Calculated properties

With PBE0-D3(BJ)//ωB97X-D3(BJ), we obtain for the gas-phase dissociative electron attachment e⁻ + SiCpH3 → SiH3⁻ + Cp (remark: not checked against measurements) a reaction threshold energy from thermochemistry at 0 K of 1.55 eV.
Calculations on a lone Mo adatom on a double pseudomorphic Nb layer supported on Mo(110) with transition-state theory on RPBE with r2SCAN+rVV10's prefactor (remark: not checked against measurements; the added element's arrangement is assumed) yield a site-to-site jump frequency per path along the easiest direction at 25 °C of 4.8e+07 s⁻¹, a site-to-site jump frequency per path along the easiest direction at 100 °C of 4e+08 s⁻¹, a site-to-site jump frequency per path along the easiest direction at 250 °C of 4.5e+09 s⁻¹ and a site-to-site jump frequency per path along the easiest direction at 400 °C of 1.7e+10 s⁻¹.
With rev-vdW-DF2, we obtain for H2/Ir(111) with 2.5 EtCp nm⁻² preadsorbed (A = 1.61 nm²) (remark: this method missed its lab check on clean surfaces; it may split as it lands; the clean surface's cell may differ in width) a change in adsorption energy relative to the clean surface (positive = weaker binding) of -0.03 eV.
With LDA + Landauer transport, we obtain for Co at the Σ9 (114)[1-10] symmetric tilt grain boundary in bcc W (substituting for W, 2.35 solute atoms per nm²) (remark: the same calculation in r2SCAN missed its lab check on pure metals' clean boundaries; the functionals differ widely on the added resistance; what a magnetic solute adds depends strongly on the functional; the functionals differ on the solute's moment; may not be converged; its magnetic state is unsure) a specific resistance of the spin-up channel of 2.55 fΩ m² and an AR_↓ of 2.55 fΩ m².
Calculations on a ruthenium interstitial (Ru_i) in TiB2 (P6/mmm) with r2SCAN meta-GGA (remark: not checked against measurements; may not be converged with the cell's size) yield a dissolution energy of Ru, referenced to bulk Ru of 10.84 eV.
Calculations on bismuth-doped HfO2, monoclinic P21/c polymorph, 12.5% cation-site substitution, 3.12% of O sites vacant as compensation (0 GPa, Hf28Bi4O62 quasirandom supercell, single configuration) with DFT (PBEsol) (remark: not checked against measurements) yield a minimum pseudocubic lattice parameter of 5.177 Å, a b_pc (a_pc ≤ b_pc ≤ c_pc) of 5.193 Å and a largest pseudocubic lattice parameter of 5.382 Å.
Calculations on Y on Ga's site at the extrinsic stacking fault on (111) in GaAs (F-43m) (charge 0) with r2SCAN (VASP) yield a relaxation volume far from the fault of 21.1 Å³.
With r2SCAN+rVV10, we obtain for a top Ni atom (originally bonded to 5 Cl) carrying 2 SMe2 on NiCl2 surface with (10-14) orientation (cell area 1.44 nm²) a q_Bader(Ni) of 1.01 e, a summed ligand Bader charge of 0.46 e, an outward movement of the Ni atom of 0.67 Å, a minimum bond length of the Ni atom to the surface of 2.38 Å and a no. of Ni-surface bonds left of 4.
With B2GP-PLYP-D3(BJ)//ωB97X-D3(BJ), we obtain for the gas-phase dissociative ionization e⁻ + GeMe3(acac) → GeMe2(acac)⁺ + CH3 + 2 e⁻ (acac: acetylacetonato) (remark: not checked against measurements) a reaction threshold energy from thermochemistry at 0 K of 7.49 eV.
With ωB97M-V//ωB97X-D3(BJ), we obtain for O atom elimination from GeO2 upon gas-phase electron capture to leave the GeO⁻ anion (remark: not checked against measurements) a reaction threshold energy from thermochemistry at 0 K of 2.59 eV.
With PBEsol on r2SCAN+rVV10 geometries, we obtain for a slab model of the tetragonal HfO2 (101) surface (P42/nmc, free-standing, 5 cation layers) (NH3 adsorbed on both surfaces at 1 per 45 Å² each, indexed to lattice parameters 3.6, 3.6 and 5.2 Å) (remark: not checked against measurements; it may have no barrier to the lower form; only metastable) a specific surface energy (mean of both faces, relative to the crystal and free NH3 at 0 K) of 0.76 J/m², an E − E_ref (ref.: bulk monoclinic P21/c with isolated NH3 at 0 K) of 347.2 meV per cation and an integral adsorption energy per NH3, starting from the uncovered film (negative for exothermic uptake) of -1.340 eV.
Calculations on the aqueous C3H5N2⁺ ion (singlet, protonated at ring N ×2; ligand, in any protonation state: imidazole) with ωB97M-V/SMD//B3LYP-D4 with no outer waters yield a most negative donor atom charge (IAO) of -0.31 e and a net atomic charge of the most positive H from IAO population analysis of 0.393 e.